Formula & Space group & Case & Method & Remark & Result \\
\hline
Hf₄NiAs & I422 & - & r2SCAN, with independent particles & - & extinction coefficient k of the film at 365 nm 2.35; refractive index n of the film at 365 nm 2.26 \\
BaUO₄ & Pbcm & - & HSE06 hybrid DFT & - & calculated bandgap energy 4.04 eV \\
Li2Sr2Zn & C2/c & - & r2SCAN+rVV10 & - & net magnetic moment μ 0.00 μB per atom \\
Ho2AlS & R-3m & - & r2SCAN+rVV10 & - & compression modulus 79 GPa \\
pyrite-type ZnSe₂ & - & - & r2SCAN meta-GGA & - & largest principal value of the r2SCAN BTE lattice thermal conductivity tensor at 300 K 1.43 W/(m K) \\
In2Si2O7 & C2/m & - & r2SCAN with the gap of HSE06, with independent particles & - & extinction coefficient k of the film at 633 nm 0.00; refractive index n of the film at 633 nm 1.75 \\
Rh13Pt3 & Amm2 & - & r2SCAN meta-GGA & - & G 149 GPa; modulus of elasticity 379 GPa \\
Cd₂ZnSe₂S & Cmc2₁ & - & r2SCAN+rVV10 & - & G 19 GPa; modulus of elasticity 52 GPa \\
MoRuBe & Ima2 & - & r2SCAN+rVV10 & - & formation enthalpy -0.23 eV atom⁻¹ \\
La₃Al₂ & Imm2 & - & r2SCAN meta-GGA & - & formation enthalpy -0.38 eV atom⁻¹ \\
AgCdInSe3 & I-42d & - & r2SCAN+rVV10 & - & mass density 5.69 g/cm^3; energy above the convex hull of competing phases 3 meV per atom; crystal binding energy relative to isolated atoms 3.11 eV atom⁻¹ \\
tetragonal zircon BiVO4 & I41/amd & (101) surface & r2SCAN meta-GGA & - & surface energy γ 0.46 J/m² \\
CoTi₂O₂(PO₄)₂ & P2₁/c & - & r2SCAN+U & - & mass density 3.60 g/cm^3; energy above the convex hull of competing phases -14 meV per atom \\
K₃BrCl₂ & Immm & - & HSE06 hybrid DFT & - & calculated minimum direct band gap 6.01 eV \\
GaAl₄Sb₅ & Imm2 & - & AMSET without the carriers' screening of phonons (r2SCAN's bands fitted to HSE06's, with spin-orbit coupling) & - & thermoelectric power from AMSET for 10¹⁹ electrons/cm³ at 900 K -444 μV/K; Fröhlich scattering rate for electrons in the pristine material at 900 K 33.4 per ps \\
cubic ZrOS & - & - & r2SCAN, from the elastic constants & - & polycrystalline P-wave velocity VP 6.69 km s⁻¹; transverse elastic wave velocity vt of the polycrystalline material 3.44 km s⁻¹; ΘD (elastic) 459 K \\
Hg₃CdSe₄ & Pmn2₁ & - & r2SCAN+rVV10 & - & V/N 28.9 Å³ per atom \\
In₄Sb₃P & I-42m & - & HSE06 hybrid DFT & - & calculated bandgap energy 0.50 eV \\
Bi₅O₂S₅ & C2/m & - & r2SCAN meta-GGA & - & compression modulus 45 GPa \\
CdBeTe2 & P-4m2 & - & r2SCAN+rVV10 with independent particles and HSE06's gap, at long wavelengths & - & IPA birefringence Δn(0) in the static limit 0.071; static refractive index in the independent-particle approximation 2.67 \\
Li₅NCl₂ & R-3m & - & rev-vdW-DF2 & - & mass density 1.84 g/cm^3; energy above the convex hull of competing phases 0 meV per atom \\
Sc₂TiPt₃ (114) & Immm & - & r2SCAN meta-GGA & - & work function Φ 3.85 eV \\
Zr₄CN (101) & I4₁md & - & r2SCAN meta-GGA & - & surface energy γ 2.05 J/m² \\
P2H & C2/m & - & r2SCAN+rVV10 & - & compression modulus 22 GPa \\
CuInSnSe₄ (001) & I-4 & - & r2SCAN+rVV10 & - & surface energy γ 0.60 J/m² \\
Y₂InGa₂ & P4/mbm & - & r2SCAN meta-GGA & - & mass density 6.27 g/cm^3; energy above the convex hull of competing phases -30 meV per atom; crystal binding energy relative to isolated atoms 4.02 eV atom⁻¹; Fermi-level density of states 0.57 per eV per atom \\
skutterudite LaFe₄As₁₂ (110) & - & - & r2SCAN meta-GGA & - & surface energy γ 1.20 J/m² \\
MgCd₂O₃ (310) & Cmc2₁ & - & r2SCAN meta-GGA & - & surface energy γ 1.09 J/m² \\
Sc3Mg2Pd3 & P63/mcm & - & r2SCAN meta-GGA & - & phonon-limited resistivity at 300 K along the most conductive direction (r2SCAN, with any spin-orbit correction) 60.68 μΩ·cm \\
ThZr₄ & I4/m & - & r2SCAN meta-GGA & - & mass density 7.98 g/cm^3; energy above the convex hull of competing phases 60 meV per atom; crystal binding energy relative to isolated atoms 5.67 eV atom⁻¹; Fermi-level density of states 1.19 per eV per atom \\
SrGaGe (10-14) & P6₃/mmc & - & r2SCAN meta-GGA & - & work function Φ 3.45 eV \\
MnGa₂Se₄ (110) & I-4 & - & r2SCAN meta-GGA & may be polar & surface energy γ 0.56 J/m² \\